Calculated properties

- ScNi<sub>2</sub>Ga<sub>2</sub> [I4/mmm]: r2SCAN meta-GGA spectral position of the reflectivity minimum 500 nm, R<sub>min</sub> at the reflectivity dip 41 %
- KOsCl<sub>2</sub>F<sub>6</sub> [Pmmn]: r2SCAN+rVV10 shifted to the HSE06 gap energy at which direct absorption first reaches 1 per micrometre 3.81 eV, calculated absorption edge offset above E<sub>g</sub> 0.11 eV, energy at which direct absorption first reaches 10 per micrometre 6.35 eV, 589 nm absorption coefficient due to k-conserving transitions 0.00 per μm, ideal solar cell efficiency η (thickness L = 0.5 μm, direct absorption) 0.2 %
- C16H12CoN6S2 [C2/c]: r2SCAN+rVV10 hole band mass in a direction inclined at 2° to [100] 18 m0, b-axis hole mass m<sub>h</sub>,b 49 m0
- TiMoFe<sub>4</sub> [F-43m]: r2SCAN meta-GGA average partial charge on titanium by Bader partitioning 1.40 e, average partial charge on molybdenum by Bader partitioning -0.01 e, average partial charge on iron by Bader partitioning -0.35 e
- K<sub>2</sub>NaNpBr<sub>8</sub> [P2/m]: r2SCAN+rVV10 size of the spin moment per neptunium atom with spin-orbit interaction included 2.82 μB
- Sr<sub>2</sub>Ag<sub>4</sub>SbAs<sub>3</sub> [P-4m2]: r2SCAN meta-GGA absolute value of eQV_zz/h at the antimony nucleus 355 MHz, Sb NQR frequency ν<sub>NQR</sub> (highest line) 107 MHz
- Cs3Hg2NiF9 [P-3m1]: r2SCAN+U per-atom electron population of the occupied Cs(5p) states 6.0, VBM-referenced center of mass of the occupied Cs 5p partial DOS -5.77 eV, per-atom electron population of the occupied Hg(5d) states 9.9, VBM-referenced center of mass of the occupied Hg 5d partial DOS -4.55 eV, per-atom electron population of the occupied Ni(3d) states 8.1, VBM-referenced center of mass of the occupied Ni 3d partial DOS -1.99 eV
- Y<sub>3</sub>Mg<sub>3</sub>Ir<sub>2</sub>Cu [P-62m]: r2SCAN meta-GGA per-atom electron population of the occupied Y(4d) states 2.2, barycentre of the filled part of the Y 4d band referenced to the Fermi energy -2.39 eV, per-atom electron population of the occupied Ir(5d) states 8.4, barycentre of the filled part of the Ir 5d band referenced to the Fermi energy -2.45 eV, per-atom electron population of the occupied Cu(3d) states 9.8, barycentre of the filled part of the Cu 3d band referenced to the Fermi energy -3.33 eV
- TiMnIr<sub>6</sub> [P4/mmm]: r2SCAN meta-GGA size of the spin moment per manganese atom with spin-orbit interaction included 3.50 μB
- Ca<sub>2</sub>RhGa<sub>7</sub> [P-4m2]: r2SCAN meta-GGA (ρλ)_max (worst transport axis) 35.2 ×10⁻¹⁶ Ω m²
- NaPt(SO<sub>4</sub>)<sub>2</sub> [C2/m]: r2SCAN meta-GGA electron effective mass along the b axis 1.9 m0, electron m* (∥ a) 3.6 m0
- CuAu<sub>3</sub>GaAl [P2<sub>1</sub>/m]: r2SCAN meta-GGA formation energy -0.19 eV atom⁻¹